Crystal  Case  Method  Remark  Result
otherwise H-saturated Si(001)(2×1)  reaction Ge2H6(g) → GeH3* + GeH3* (dissociative adsorption) at the two atoms of one dimer (bare Si and bare Si), 2.36 nm² surface cell  r2SCAN+rVV10  not checked against measurements  reactant adsorption energy (negative if bound) -0.52 eV; energy of the product relative to the separated reactants -2.68 eV
α-cristobalite SiO2(101) with 4.9 single silanols per nm²  etch step (*O)3SiF + CH2F2(g) → (*O)2SiF2 + *OCH2F (CH2F2 breaking the Si-O back bond), 1.63 nm² cell  rev-vdW-DF2//r2SCAN+rVV10  not checked against measurements  reactant adsorption energy before reaction (negative means binding) -0.34 eV; E(product) − E(separated reactants) 0.38 eV